At the DFT-r2SCAN level, LaRuSiN (space group P4/nmm, tetragonal) shows a magnetic moment of 0.00 Bohr magnetons per atom.
According to DFT-r2SCAN, Cu2ZrSeS2 (space group C2/m, monoclinic) has a magnetic moment of 0.00 Bohr magnetons per atom.